DFT (PBE) gives Hf2Ti3C5 (R-3m) (-0.5% biaxial strain in the (0001) plane) an atomic volume of 11.1 Å^3/atom.